First-principles data

Formula; Symmetry; System; Functional; Volume [Å^3/atom]
Ga2 S2 Te1; I41md, #109; -3% biaxial strain in the (110) plane; SevenNet-0 (machine-learned potential); 26.2
Mg4 S1 Se2 Te1; Ama2, #40; -; PBEsol; 26.8
Ga2 In1 Mg3 Pd2 Ru1; Amm2, #38; -; HSE06; 17.0
Ga1 In9 Pb2; P4/mmm, #123; -; PBEsol; 26.0